With r²SCAN, we obtain for ilmenite-type NiMnO3 [R-3] a ρ_calc of 5.77 g/cm3, an energy relative to the most stable decomposition products of -52 meV/atom and a cohesive energy per atom of 5.03 eV/atom.
Calculations on Zn3BeS4 [R3m] with an optimally tuned hybrid with spin-orbit coupling yield a calculated band gap of 4.60 eV.
Calculations on interstitial C (C_{i}) in Ti8GaC4 [I4/m] with PBEsol yield a binding energy of a single interstitial C atom of 0.99 eV, a relaxation volume of one C interstitial of 3.0 Å^3 and a change in total magnetic moment of the cell on adding one C atom of 0.00 Bohr magnetons.
With HSE06, we obtain for Zr2TiO6 [P42/mnm] a calculated band gap of 4.22 eV.
With r²SCAN, we obtain for Fe2GaAl [Pmmm] a mean atomic volume of 13.0 Å3/atom.
Calculations on AgIn32As7P24 [Cmm2] with HSE06 yield a calculated band gap of 0.68 eV.
Calculations on Sr24CrHf5O36 [P-3] with r2SCAN0 yield a mean atomic volume of 15.3 Å3/atom.
When Mo (Im-3m) is measured, the cohesive energy is 6.75 eV per atom (heat of sublimation at 298 K). When Mo (bcc, Im-3m) is measured, the density is 10300 kg/m³. Calculations on hexagonal close-packed molybdenum with r²SCAN yield a ρ_calc of 9.98 g/cm3, a cohesive energy per atom of 5.13 eV/atom and a Fermi-level density of states of 1.141 per eV per atom.
Calculations on Heusler Ni2MnGe [Fm-3m] with r²SCAN yield a G of 35 GPa and a Young's modulus E of 99 GPa.
With r²SCAN, we obtain for τ-Zr2Co21B6 a ΔEf of -0.20 eV/atom.
Experiment gives Ni (Fm-3m) a density of 8.85 g/cm³ (99.0% Ni, annealed) and a cohesive energy of 4.46 eV per atom (heat of atomization). Calculations on hcp nickel with r²SCAN yield a ρ_calc of 9.24 g/cm3, an energy relative to the most stable decomposition products of 47 meV/atom, a cohesive energy per atom of 4.61 eV/atom and a Fermi-level density of states of 1.53 per eV per atom.
Calculations on CaNiRuGe2 [I-4m2] with r²SCAN yield a bulk modulus B0 of 107 GPa.
With r²SCAN, we obtain for Ag8Hg4FeGe3O16 [C2] (remark: the magnetic order is undecided) a net magnetic moment μ of 0.12 μB per atom.
Calculations on Ga7Ti8VF48 [P-1] with r2SCAN+U yield a calculated band gap of 0.89 eV.
When Cu2ZnSiS4 (orthorhombic, wurtzite-derived, Pmn21) is measured, the band gap is 3.25 eV. Calculations on stannite copper zinc silicon sulfide [I-42m] (no spin) with r²SCAN yield a calculated band gap of 1.65 eV.
With r2SCAN+rVV10, we obtain for CrSnSe3 [R-3] a ΔEf of -0.54 eV/atom.
With r2SCAN+U+rVV10, we obtain for the (1 1 0) face of Ca2Fe7O11 [C2/m] a surface energy of 1.35 J/m².
With r²SCAN, we obtain for the (1 -2 0) face of Fe7Co4Ga [P-1] a surface energy of 2.39 J/m².
Calculations on Sr7MnRu8F48 [P1] with HSE06 yield a calculated band gap of 2.30 eV.
With r²SCAN, we obtain for FeNiAs4 [P21/c] (elements: Fe and Ni) an energy cost of the most favourable interchange of one iron atom and one nickel atom of -0.09 eV.
With r2SCAN+rVV10, we obtain for Cu2Al2Te3S [C2] a G of 29 GPa and a Young's modulus E of 77 GPa.
With r²SCAN, we obtain for Na2OsO5 [Cc] a ρ_calc of 4.70 g/cm3, an energy relative to the most stable decomposition products of -27 meV/atom and a cohesive energy per atom of 4.47 eV/atom.
Calculations on the (201) surface of Nb2C [Pnma] with r²SCAN yield a surface energy of 2.88 J/m².
Calculations on MgCdS2 [P-4m2] with r²SCAN yield a mean atomic volume of 24.0 Å3/atom.
Calculations on Sr16Sc31SbO64 [Cm] (gap: HSE06) with the Bethe-Salpeter equation (on r2SCAN's bands) yield an Eb^BSE (lowest singlet exciton) of 0.395 eV and an E(S1) − E(T1) of 51.3 meV.
Calculations on the (2 1 0) face of CaPtIn [Pnma] with RPBE yield a H adsorption energy (RPBE) of -0.15 eV, a DFT-RPBE OH adsorption energy of -0.83 eV and a RPBE adsorption energy of H relative to that of OH of 0.68 eV.
With r²SCAN, we obtain for ScRh4In3 [I4/mmm] a ρ_calc of 10.14 g/cm3, an energy relative to the most stable decomposition products of 0 meV/atom, a cohesive energy per atom of 4.85 eV/atom and a Fermi-level density of states of 0.38 per eV per atom.
Calculations on quaternary Heusler MnCoNiSn [F-43m] with r2SCAN+rVV10 yield a ΔEf of -0.24 eV/atom.
With r²SCAN, we obtain for the (01-12) face of calcium orthotellurate [R-3] a VBM depth below vacuum of 4.81 eV.
With r2SCAN+rVV10, we obtain for La3RhBi [Pnma] a bulk modulus B0 of 48 GPa.
With r²SCAN, we obtain for Nb2Mn3Co [P63/mmc] a calculated band gap of 0.00 eV.
Calculations on the (0 0 1) face of lanthanum stannate [P-1] with r²SCAN (remark: with the NH3 split) yield a NH3 adsorption energy at a metal or metalloid cation site of -1.63 eV.